Calculated properties

rhombohedral LAO, oxygen divacancy (V_O–V_O) by DFT-HSE06 (remark: shallow levels aren't counted) -> highest stable charge state 4 e, q_min (most negative stable charge) 0 e
cubic boron arsenide, beryllium–carbon complex (Be_B–C_As) by DFT-HSE06 (remark: shallow levels aren't counted) -> highest stable charge state 0 e
2H-molybdenum disulphide (No. 194), titanium–hydrogen complex (Ti_Mo–H_i) by DFT-HSE06 (remark: shallow levels aren't counted) -> highest stable charge state 0 e, q_min (most negative stable charge) -1 e
hexagonal boron nitride, carbon–vacancy complex (C_N–V_N) by DFT-HSE06 (remark: shallow levels aren't counted) -> highest stable charge state 1 e, q_min (most negative stable charge) -2 e
beta-gallium(III) oxide (No. 12), oxygen divacancy (V_O–V_O) by DFT-HSE06 (remark: v_O–v_O(+4) is lower with its parts further apart; shallow levels aren't counted) -> highest stable charge state 4 e
diamond cubic Si (Fd-3m), Al on Si's site next to B on Si's site by DFT-HSE06 (remark: shallow levels aren't counted) -> highest stable charge state 0 e
zinc-blende gallium antimonide (No. 216), beryllium–vacancy complex (Be_Ga–V_Ga) by DFT-HSE06 (remark: Be_Ga–v_Ga can rearrange into a lower defect; shallow levels aren't counted) -> highest stable charge state -1 e
quartz-type germania, fluorine–hydrogen complex (F_O–H_i) by DFT-HSE06 (remark: shallow levels aren't counted) -> highest stable charge state 2 e, q_min (most negative stable charge) 0 e
cubic gallium(III) arsenide, silicon–zinc complex (Si_As–Zn_Ga) by DFT-HSE06 (remark: shallow levels aren't counted) -> highest stable charge state 0 e, q_min (most negative stable charge) -2 e